| Compound | Symmetry | Case | Theory | Result | measured |
|---|---|---|---|---|---|
| 2H-niobium diselenide | - | - | r2SCAN+D3(BJ) | unit cell dimension a 3.460 Å; cell length c 12.54 Å | a = 3.442, c = 12.54 Å (2Ha-NbS2 type, 293 K) |
| cobalt aluminum silicide (Co2AlSi2) | P-3m1 | sodium incorporated on the silicon sublattice (Na_Si), dopant: Na, 25% | r2SCAN meta-GGA | unit cell dimension a 3.891 Å; cell length c 5.486 Å; mean dopant–neighbour distance over the 11 closest atoms 3.203 Å; relative change in volume per atom 19.56 % | - |
| Ga7As2Sb5 | I-4m2 | - | r2SCAN meta-GGA | unit cell dimension a 4.248 Å; cell length c 41.92 Å | - |
| vanadium palladium telluride (VPdTe4) | - | chromium incorporated on the vanadium sublattice (Cr_V) in a sheet, site fraction 1/6 | GGA-PBEsol | unit cell dimension a 3.653 Å; cell parameter along the b axis 6.152 Å; thickness excluding van der Waals radii 3.873 Å; mean dopant–neighbour distance over the 6 closest atoms 2.629 Å; areal strain based on area per atom 0.211 % | - |